Task: estimate the DD-r2SCAN result for Hf on Al's site next to interstitial H in wurtzite AlN (P63mc) (in its lowest form at each charge) (remark: the pair may not be bound; not checked against measurements).
Answer: lowest principal value of the elastic dipole tensor for q = +2, EF = E_VBM (positive = expansive) 8.8 eV, intermediate principal value of the force dipole tensor (elastic dipole, positive for dilation of the crystal) in the +2 charge state, EF at the valence band top 9.5 eV and largest principal value of the elastic dipole tensor in charge state +2 with the Fermi level at the VBM (positive for lattice expansion) 21.6 eV

Q: What does DFT-HSE06 give for a Mg–Mg defect pair (Mg_Sc–Mg_Sc) in cubic Sc2O3 (Ia-3, #206) (ground-state structure at each charge state q) (remark: the pair may not be bound; not checked against measurements)?
A: The lowest principal value of the elastic dipole tensor for q = -2, EF = E_VBM (positive = expansive) is -1.2 eV, the intermediate principal value of the force dipole tensor (elastic dipole, positive for dilation of the crystal) in the -2 charge state, EF at the valence band top is -0.5 eV and the largest principal value of the elastic dipole tensor in charge state -2 with the Fermi level at the VBM (positive for lattice expansion) is 0.3 eV.

Task: estimate the DD-r2SCAN result for a C–Sr defect pair (C_O–Sr_Hf) in monoclinic HfO2 (P2_1/c, #14) (ground-state structure at each charge state q) (remark: the supercell may bias an open shell's anisotropy; not checked against measurements).
Answer: lowest principal value of the elastic dipole tensor for q = -1, EF = E_VBM (positive = expansive) 13.4 eV, intermediate principal value of the force dipole tensor (elastic dipole, positive for dilation of the crystal) in the -1 charge state, EF at the valence band top 24.8 eV and largest principal value of the elastic dipole tensor in charge state -1 with the Fermi level at the VBM (positive for lattice expansion) 33.4 eV

Task: estimate the DFT-HSE06 result for As on Si's site next to a vacancy of Si in 4H-SiC (P63mc) (in its lowest form at each charge) (remark: the spin is unsure; not checked against measurements).
Answer: lowest principal value of the elastic dipole tensor for q = -1, EF = E_VBM (positive = expansive) 4.4 eV, intermediate principal value of the force dipole tensor (elastic dipole, positive for dilation of the crystal) in the -1 charge state, EF at the valence band top 5.8 eV and largest principal value of the elastic dipole tensor in charge state -1 with the Fermi level at the VBM (positive for lattice expansion) 11.2 eV

Q: What does DFT-HSE06 give for C on O's site next to Y on Hf's site in HfZrO4 (Pc) (an ordered alloy, in its lowest form at each charge) (remark: the pair may not be bound; the supercell may bias an open shell's anisotropy; not checked against measurements)?
A: The lowest principal value of the elastic dipole tensor for q = -2, EF = E_VBM (positive = expansive) is 12.6 eV, the intermediate principal value of the force dipole tensor (elastic dipole, positive for dilation of the crystal) in the -2 charge state, EF at the valence band top is 19.7 eV and the largest principal value of the elastic dipole tensor in charge state -2 with the Fermi level at the VBM (positive for lattice expansion) is 23.3 eV.

Q: What does DFT-HSE06 give for a Ge–Hf defect pair (Ge_Y–Hf_Y) in cubic Y2O3 (Ia-3, #206) (ground-state structure at each charge state q) (remark: the supercell may bias an open shell's anisotropy; not checked against measurements)?
A: The lowest principal value of the elastic dipole tensor for q = -1, EF = E_VBM (positive = expansive) is -5.4 eV, the intermediate principal value of the force dipole tensor (elastic dipole, positive for dilation of the crystal) in the -1 charge state, EF at the valence band top is 3.1 eV and the largest principal value of the elastic dipole tensor in charge state -1 with the Fermi level at the VBM (positive for lattice expansion) is 4.8 eV.

Q: What does DFT-HSE06 give for a Be–P defect pair (Be_In–P_In) in InP (ground-state structure at each charge state q)?
A: The lowest principal value of the elastic dipole tensor for q = +1, EF = E_VBM (positive = expansive) is -17.5 eV, the intermediate principal value of the force dipole tensor (elastic dipole, positive for dilation of the crystal) in the +1 charge state, EF at the valence band top is -17.2 eV and the largest principal value of the elastic dipole tensor in charge state +1 with the Fermi level at the VBM (positive for lattice expansion) is -16.0 eV.

Task: estimate the DFT-HSE06 result for a Nb-on-Ga substitution in GaN (ground-state structure at each charge state q) (remark: not checked against measurements).
Answer: lowest principal value of the elastic dipole tensor for q = +1, EF = E_VBM (positive = expansive) 2.9 eV, intermediate principal value of the force dipole tensor (elastic dipole, positive for dilation of the crystal) in the +1 charge state, EF at the valence band top 8.4 eV and largest principal value of the elastic dipole tensor in charge state +1 with the Fermi level at the VBM (positive for lattice expansion) 10.8 eV

Q: What does DFT-HSE06 give for a Sn–O defect pair (Sn_In–O_i) in bixbyite In2O3 (Ia-3, #206) (ground-state structure at each charge state q) (remark: not checked against measurements)?
A: The lowest principal value of the elastic dipole tensor for q = +1, EF = E_VBM (positive = expansive) is 3.0 eV, the intermediate principal value of the force dipole tensor (elastic dipole, positive for dilation of the crystal) in the +1 charge state, EF at the valence band top is 6.7 eV and the largest principal value of the elastic dipole tensor in charge state +1 with the Fermi level at the VBM (positive for lattice expansion) is 11.5 eV.

Q: What does DFT-HSE06 give for a Cr-on-Ga substitution in GaAs (ground-state structure at each charge state q)?
A: The lowest principal value of the elastic dipole tensor for q = -1, EF = E_VBM (positive = expansive) is -1.5 eV, the intermediate principal value of the force dipole tensor (elastic dipole, positive for dilation of the crystal) in the -1 charge state, EF at the valence band top is 3.3 eV and the largest principal value of the elastic dipole tensor in charge state -1 with the Fermi level at the VBM (positive for lattice expansion) is 3.3 eV.

Task: estimate the DFT-r2SCAN result for Y on Al's site next to interstitial O in α-Al2O3 (R-3c) (in its lowest form at each charge) (remark: the supercell may bias an open shell's anisotropy; not checked against measurements).
Answer: lowest principal value of the elastic dipole tensor for q = +1, EF = E_VBM (positive = expansive) 29.5 eV, intermediate principal value of the force dipole tensor (elastic dipole, positive for dilation of the crystal) in the +1 charge state, EF at the valence band top 32.8 eV and largest principal value of the elastic dipole tensor in charge state +1 with the Fermi level at the VBM (positive for lattice expansion) 43.5 eV

Q: What does DFT-PBEsol give for the Ge interstitial in rhombohedral AlLaO3 (in the most stable geometry along its diffusion pathway) (remark: rough, as the host's stress is far from linear; a rival form or path lies close; not checked against measurements)?
A: The lowest principal value of the elastic dipole tensor for q = +4, EF = E_VBM (positive = expansive) is 19.1 eV, the intermediate principal value of the force dipole tensor (elastic dipole, positive for dilation of the crystal) in the +4 charge state, EF at the valence band top is 22.3 eV and the largest principal value of the elastic dipole tensor in charge state +4 with the Fermi level at the VBM (positive for lattice expansion) is 41.3 eV.

Task: estimate the DD-r2SCAN result for an Al–Li defect pair (Al_Ge–Li_i) in Ge (ground-state structure at each charge state q).
Answer: algebraically smallest eigenvalue of Pij, the elastic dipole tensor, in the 0 charge state (positive if the crystal expands) 3.7 eV, median of the three elastic dipole tensor eigenvalues for the defect with charge 0 (positive when the crystal tends to expand) 3.7 eV and elastic dipole tensor, max. principal value (q = 0, > 0 for expansion) 5.2 eV

Q: What does DD-r2SCAN give for Al on C's site next to Mg on C's site in C (Fd-3m) (in its lowest form at each charge)?
A: The algebraically smallest eigenvalue of Pij, the elastic dipole tensor, in the 0 charge state (positive if the crystal expands) is 19.6 eV, the median of the three elastic dipole tensor eigenvalues for the defect with charge 0 (positive when the crystal tends to expand) is 57.7 eV and the elastic dipole tensor, max. principal value (q = 0, > 0 for expansion) is 66.2 eV.

Task: estimate the DD-r2SCAN result for Fe on Ga's site next to interstitial H in beta-Ga2O3 (C2/m) (in its lowest form at each charge) (remark: the supercell may bias an open shell's anisotropy; not checked against measurements).
Answer: lowest principal value of the elastic dipole tensor for q = +1, EF = E_VBM (positive = expansive) 4.7 eV, intermediate principal value of the force dipole tensor (elastic dipole, positive for dilation of the crystal) in the +1 charge state, EF at the valence band top 5.1 eV and largest principal value of the elastic dipole tensor in charge state +1 with the Fermi level at the VBM (positive for lattice expansion) 6.8 eV

Task: estimate the DD-r2SCAN result for C on O's site next to Sc on Zr's site in monoclinic ZrO2 (P21/c) (in its lowest form at each charge) (remark: the supercell may bias an open shell's anisotropy; not checked against measurements).
Answer: lowest principal value of the elastic dipole tensor for q = +1, EF = E_VBM (positive = expansive) -0.5 eV, intermediate principal value of the force dipole tensor (elastic dipole, positive for dilation of the crystal) in the +1 charge state, EF at the valence band top 2.4 eV and largest principal value of the elastic dipole tensor in charge state +1 with the Fermi level at the VBM (positive for lattice expansion) 8.0 eV

Task: estimate the DD-r2SCAN result for a C–Na defect pair (C_Si–Na_i) in α-quartz SiO2 (ground-state structure at each charge state q) (remark: the supercell may bias an open shell's anisotropy; not checked against measurements).
Answer: algebraically smallest eigenvalue of Pij, the elastic dipole tensor, in the 0 charge state (positive if the crystal expands) -5.6 eV, median of the three elastic dipole tensor eigenvalues for the defect with charge 0 (positive when the crystal tends to expand) 1.4 eV and elastic dipole tensor, max. principal value (q = 0, > 0 for expansion) 8.8 eV

Q: What does DD-r2SCAN give for Pt on Si's site next to Sb on Si's site in diamond cubic Si (Fd-3m) (in its lowest form at each charge)?
A: The lowest principal value of the elastic dipole tensor for q = +1, EF = E_VBM (positive = expansive) is 0.5 eV, the intermediate principal value of the force dipole tensor (elastic dipole, positive for dilation of the crystal) in the +1 charge state, EF at the valence band top is 0.5 eV and the largest principal value of the elastic dipole tensor in charge state +1 with the Fermi level at the VBM (positive for lattice expansion) is 17.6 eV.

Q: What does DD-r2SCAN give for a Ga–Ga defect pair (Ga_Ge–Ga_Ge) in rutile GeO2 (P4_2/mnm, #136) (ground-state structure at each charge state q) (remark: the supercell may bias an open shell's anisotropy; not checked against measurements)?
A: The lowest principal value of the elastic dipole tensor for q = -1, EF = E_VBM (positive = expansive) is 5.8 eV, the intermediate principal value of the force dipole tensor (elastic dipole, positive for dilation of the crystal) in the -1 charge state, EF at the valence band top is 14.2 eV and the largest principal value of the elastic dipole tensor in charge state -1 with the Fermi level at the VBM (positive for lattice expansion) is 15.8 eV.

Task: estimate the DFT-HSE06 result for a F–vacancy defect pair (F_O–V_O) in hexagonal La2O3 (P-3m1, #164) (ground-state structure at each charge state q) (remark: the spin is unsure; the supercell may bias an open shell's anisotropy; not checked against measurements).
Answer: lowest principal value of the elastic dipole tensor for q = -3, EF = E_VBM (positive = expansive) 6.5 eV, intermediate principal value of the force dipole tensor (elastic dipole, positive for dilation of the crystal) in the -3 charge state, EF at the valence band top 16.5 eV and largest principal value of the elastic dipole tensor in charge state -3 with the Fermi level at the VBM (positive for lattice expansion) 19.4 eV

Task: estimate the RPBE result for a Mo–vacancy defect pair (Mo_Au–V_Au) in Au (in the most stable geometry along its diffusion pathway) (remark: the same calculation in PBEsol missed its lab check).
Answer: lowest principal elastic dipole moment (positive sign: defect expands the lattice) -6.7 eV, P2, elastic dipole tensor eigenvalue with P1 ≤ P2 ≤ P3 (positive for expansion) -6.3 eV and P1 (elastic dipole principal values ordered P1 ≥ P2 ≥ P3, positive for dilatation of the crystal) -6.3 eV